Ca2CoReO6 in P21/c by PBEsol+U => highest polar longitudinal frequency 706 cm-1
PbIF in P4/nmm by r2SCAN and r2SCAN+rVV10 => highest polar longitudinal frequency 334 cm-1
Ba2NBr in R-3m by r2SCAN and r2SCAN+rVV10 => highest polar longitudinal frequency 411 cm-1
Ag$_{2}$S$_{3}$ in Fdd2 by r2SCAN and r2SCAN+rVV10 (remark: has imaginary modes) => highest polar longitudinal frequency 446 cm-1
Ba$_{3}$NaO$_{6}$Sb in R$\bar{3}$c by r2SCAN => highest polar longitudinal frequency 604 cm-1
ordered CdTe$_{0.75}$S$_{0.25}$ in Pmn2$_{1}$ by r2SCAN and r2SCAN+rVV10 => highest polar longitudinal frequency 279 cm-1
Cu2HgO4 in I41/a by r2SCAN => highest polar longitudinal frequency 686 cm-1
V2O5 in C2/m by r2SCAN and r2SCAN+rVV10 => highest polar longitudinal frequency 1103 cm-1
As$_{2}$CaFeO$_{10}$Zn in P$\bar{1}$ by r2SCAN+U and HSE06 => highest polar longitudinal frequency 962 cm-1
MgNi$_{2}$Sb$_{2}$Zr in I$\bar{4}$2d by r2SCAN => highest polar longitudinal frequency 267 cm-1
Al$_{6}$MgO$_{10}$ in Cm by r2SCAN => highest polar longitudinal frequency 925 cm-1
Ca$_{3}$Mn$_{2}$O$_{12}$Si$_{3}$ in I4$_{1}$/a by r2SCAN+U and PBEsol+U => highest polar longitudinal frequency 977 cm-1
AgCuF6 in P312 by r2SCAN and HSE06 => highest polar longitudinal frequency 595 cm-1
PbLa3VO8 in Cmcm by r2SCAN => highest polar longitudinal frequency 874 cm-1
B$_{3}$Ba$_{5}$BrO$_{9}$ in C222$_{1}$ by r2SCAN => highest polar longitudinal frequency 1315 cm-1
CsNiF3 in R-3m by r2SCAN+U and HSE06 => highest polar longitudinal frequency 460 cm-1
BaO$_{7}$Te$_{3}$ in P2$_{1}$/c by r2SCAN => highest polar longitudinal frequency 792 cm-1
BGSe in Pc by r2SCAN and r2SCAN+rVV10 => highest polar longitudinal frequency 299 cm-1
CaO$_{3}$P in P2$_{1}$/c by r2SCAN => highest polar longitudinal frequency 1172 cm-1
CaCrB3O7 in Cmme by r2SCAN+U and HSE06 => highest polar longitudinal frequency 1386 cm-1
FeO$_{7}$SbSr$_{3}$ in I4mm by r2SCAN+U and HSE06 => highest polar longitudinal frequency 803 cm-1
Ag$_{3}$F$_{8}$Zn in Cm by r2SCAN and HSE06 => highest polar longitudinal frequency 569 cm-1
DyP5 in P21/m by r2SCAN => highest polar longitudinal frequency 485 cm-1
KNaSmNbO5 in P4/nmm by r2SCAN => highest polar longitudinal frequency 845 cm-1
Cs3W2Cl9 in P63/mmc by r2SCAN+U+rVV10 and HSE06 => highest polar longitudinal frequency 320 cm-1
ordered Ba$_{0.5}$Ca$_{0.5}$Te$_{2}$ in P4/nbm by r2SCAN and r2SCAN+rVV10 => highest polar longitudinal frequency 205 cm-1
BaBiFMn in P4/nmm by r2SCAN+rVV10 and PBEsol+U => highest polar longitudinal frequency 310 cm-1
Ga$_{2}$SeTe$_{3}$Zn in P1 by r2SCAN and r2SCAN+rVV10 => highest polar longitudinal frequency 246 cm-1
BNa$_{2}$O$_{5}$U in Cmcm by r2SCAN+U and HSE06 => highest polar longitudinal frequency 1440 cm-1
barium zirconium borate in R$\bar{3}$c by r2SCAN => highest polar longitudinal frequency 1400 cm-1
ThSe3 in P21/m by r2SCAN and r2SCAN+rVV10 => highest polar longitudinal frequency 287 cm-1
antifluorite lithium selenide in Fm$\bar{3}$m by r2SCAN => highest polar longitudinal frequency 389 cm-1